{"compound": "gas-phase dissociative ionization e⁻ + toluene → Ph⁺ + CH3 + 2 e⁻", "method": "PBE0-D3(BJ)//ωB97X-D3(BJ)", "thermochemical onset at 0 K [eV]": 12.55}
{"compound": "dissociative electron attachment to gas-phase GaF2(NH2) yielding F⁻ and GaF(NH2)", "method": "B2GP-PLYP-D3(BJ)//ωB97X-D3(BJ)", "remark": "not checked against measurements", "thermochemical onset at 0 K [eV]": 2.07}
{"compound": "the gas-phase dissociative ionization e⁻ + BaMe2 → BaMe⁺ + CH3 + 2 e⁻", "method": "r²SCAN-D4//ωB97X-D3(BJ)", "remark": "not checked against measurements", "thermochemical onset at 0 K [eV]": 6.48}
{"compound": "gas-phase dissociative electron attachment e⁻ + Sn(CH2Ph)Cl3 → SnCl3⁻ + CH2Ph", "method": "ωB97M-V//ωB97X-D3(BJ)", "remark": "not checked against measurements", "thermochemical onset at 0 K [eV]": -1.67}